Simulation summary

## hydroxylated bixbyite In2O3(111), with 3.4 bridging OH per nm², surface In atom (bonded to 5 O, and to O of the adsorbate; 1.4 Å below the adsorbate-free surface's top heavy atom; one of 2 alike) beside the adsorbed product of the step OH* + EtOH → OEt* + H2O, coverage 0.56 per nm²
PBEsol ΔSCF on r2SCAN+rVV10 geometries results
remark: the product may have lower forms
core-level In 3d5/2 binding-energy shift (relative to the substrate's own line): 0.16 eV

## bare InP(110) surface, surface In atom (bonded to 3 P, and to O of the adsorbate; 0.4 Å below the adsorbate-free surface's top heavy atom) beside intact adsorbed RuO4, adsorption density 0.68 nm⁻²
r2SCAN ΔSCF on r2SCAN+rVV10 geometries results
remark: its lab check passed, but had no case like this; partly dissociated, with a bond stretched by over 18%; at best metastable, as a reacted form is lower
core-level In 3d5/2 binding-energy shift (relative to the substrate's own line): -0.18 eV
initial-state part of the In 3d5/2 shift (relative to the substrate's own line): -0.42 eV
final-state (screening) part of the In 3d5/2 shift (relative to the substrate's own line): 0.24 eV